DFT results

According to rev-vdW-DF2, N2(ads) → 2 N(ads) on Ru(0001) with 11.8 preadsorbed O atoms per nm² (lateral cell area: 1.02 nm²) has a length of the breaking N-N bond at the TS of 1.77 Å, a transition-state imaginary-mode wavenumber with immobile slab atoms, sign dropped of 622 1/cm, a q_Bader(ads) at the TS of -1.03 e and a ZPE correction to the forward barrier of -0.06 eV.